First-principles data

Mg₃Zn₃Al₄N₈ (C2, #5), uniaxially strained by +3% along [010] | r2SCAN meta-GGA | a 10.62 angstrom | lattice constant b 6.984 angstrom | c-axis length 5.437 angstrom | theoretical density 4.028 g/cm^3 | average nearest-neighbor distance ⟨dNN⟩ 1.952 angstrom | shortest center-to-vertex distance in the Mg coordination polyhedron 2.095 angstrom
Mn2HgTe3 (I-4m2), spins alternating (110) planes | DFT (PBEsol) | cell volume per atom 31 Å³ per atom
CoNiGeSi (Pmn21) | DFT-LDA | near-Fermi-level density of states (DOS, window half-width ≈ 0.2 eV) 0.326 states/eV per atom
Mo₂SSe₂Te (Pm, #6), uniaxially strained by -2% along [010] | r²SCAN+D3(BJ) | a 5.771 angstrom | lattice constant b 3.257 angstrom | c-axis length 13.24 angstrom | theoretical density 6.800 g/cm^3 | average nearest-neighbor distance ⟨dNN⟩ 2.511 angstrom | shortest center-to-vertex distance in the S coordination polyhedron 2.410 angstrom